DFT results

Q: What does LDA give for BaSiSe₃ (space group C2/m) (remark: doubtful)?
A: The mh* (harmonic average over directions) is 1.057 m0.

Q: What does mBEEF give for copper zirconium fluoride (CuZrF₆) (space group C2/m) (remark: doubtful)?
A: The mh* (harmonic average over directions) is 2.322 m0.

Task: estimate the optPBE-vdW result for Li₂PbGeSe₄ (space group I-42m).
Answer: mh* (harmonic average over directions) 0.561 m0

Q: What does GGA-PBEsol give for ordered Mg₀.₂₅Cd₀.₇₅Se₀.₂₅Te₀.₇₅ (space group Pm)?
A: The mh* (harmonic average over directions) is 0.196 m0, the Voigt–Reuss–Hill shear modulus is 13.83 GPa, the isotropic Young's modulus in the Voigt–Reuss–Hill (VRH) scheme is 37.40 GPa, the highest Γ-point phonon frequency of the simulation cell is 269.2 cm-1, the enthalpy of mixing ΔH_mix from the Amm2 end members Cd₄SeTe₃ and Mg₄SeTe₃ is 1.194 meV atom⁻¹ and the VRH Poisson's ratio is 0.352.

Task: estimate the vdW-DF-C09 result for Li₂AgAsSe₄ (space group I-42m).
Answer: mh* (harmonic average over directions) 1.198 m0

Task: estimate the TPSS result for AgBC₄N₄ (space group P-43m) (remark: doubtful).
Answer: mh* (harmonic average over directions) 5.109 m0

Task: estimate the optB86b-vdW result for HfS₂Cl₂ (space group C2/m).
Answer: mh* (harmonic average over directions) 2.643 m0

Q: What does HISS give for Ba2CaF6 (space group Immm) (remark: doubtful)?
A: The mh* (harmonic average over directions) is 3.918 m0.

Task: estimate the GFN1-xTB (tight binding) result for SnGeSiC7 (space group Cm).
Answer: mh* (harmonic average over directions) 0.639 m0

Task: estimate the SG4 result for ordered ZnAl₀.₅In₁.₅SiN₄ (space group C2) (remark: doubtful).
Answer: mh* (harmonic average over directions) 0.588 m0

Task: estimate the r²SCAN result for NaAg3ZrSe3S (space group R3m).
Answer: mh* (harmonic average over directions) 0.681 m0, Voigt–Reuss–Hill shear modulus 10.94 GPa, isotropic Young's modulus in the Voigt–Reuss–Hill (VRH) scheme 29.47 GPa, enthalpy of mixing ΔH_mix from the P-43m end members NaAg₃ZrSe₄ and NaAg₃ZrS₄ -1.695 meV atom⁻¹, VRH Poisson's ratio 0.347 and longitudinal sound velocity vl (polycrystalline) 3.123 km/s

Q: What does r²SCAN give for CdSbO₃ (space group R3)?
A: The mh* (harmonic average over directions) is 2.213 m0, the Voigt–Reuss–Hill shear modulus is 14.01 GPa, the isotropic Young's modulus in the Voigt–Reuss–Hill (VRH) scheme is 40.49 GPa, the elastic stiffness constant C11 is 182.6 GPa, the elastic stiffness constant C12 is 172.1 GPa and the elastic stiffness constant C13 is 76.58 GPa.

Q: What does HSE give for a 2D form of PbGeI₄ (space group C2/m) (3L) (remark: doubtful)?
A: The mh* (harmonic average over directions) is 0.807 m0.

Task: estimate the r²SCAN result for Ag2GeS2Te (space group Cmc21).
Answer: mh* (harmonic average over directions) 0.231 m0

Task: estimate the r2SCAN+D3(BJ) result for a 2D form of SiBiTe₃ (space group R-3) (layer number N = 1).
Answer: mh* (harmonic average over directions) 0.816 m0

Q: What does r2SCAN+D3(BJ) give for a sheet of NbSe2IBr (space group P-1) (1 layer) (remark: doubtful)?
A: The mh* (harmonic average over directions) is 1.497 m0.